r2SCAN+U gives ZnFeSn2O6 (space group P1) a volume per atom of 11.6 Å³ per atom.